Crystal  Case  Theory  Remark  Result
surface reaction cyclo[CH₂CH₂CH₂CH₂CHCH]* → cyclo[CH₂CH₂CH₂CHCHCH]* + H* on a C54-TiSi₂(111) surface terminated by Si  -  harmonic transition-state theory on RPBE//rev-vdW-DF2  -  log10 of the backward rate constant in site⁻¹ s⁻¹ at 300 °C and unit coverages 8.5; log10 of the fraction of gas-phase collisions with the surface that lead to reaction at 300 °C -14.2
the reaction SiHOC(CH3)(CHC(CH3)(O))* → SiOC(CH3)(CHC(CH3)(O))* + H* on Ru(10-15)  -  harmonic transition-state theory on RPBE//rev-vdW-DF2  -  log10 of the backward rate constant in site⁻¹ s⁻¹ at 300 °C and unit coverages 5.1
conversion of adsorbed MoF₆ and adsorbed boron into adsorbed MoF₅ and adsorbed BF on Mo(321)  -  harmonic transition-state theory on RPBE//rev-vdW-DF2  only an estimate, as no saddle converged; a reactant or product has no intact minimum  log10 of the backward rate constant in site⁻¹ s⁻¹ at 300 °C and unit coverages -14.7
reaction C2H2* → 2 CH* on Si-terminated tetragonal MoSi2(112) precovered with 7.3 Si per nm²  surface cell area 1.24 nm²  harmonic transition-state theory on rev-vdW-DF2  this method missed its lab check on clean surfaces' barriers; the barrier may be too high, as the path starts above the reactants' lowest state; the surface itself rearranges; counts from the reactant's rearranged layer; the top may be too high, as its layer is in a higher form than the reactant's; the search may have missed a lower arrangement of the layer  log10 of the backward rate constant in site⁻¹ s⁻¹ at 300 °C and unit coverages -0.5; log10 of the fraction of gas-phase collisions with the surface that lead to reaction at 300 °C 0.0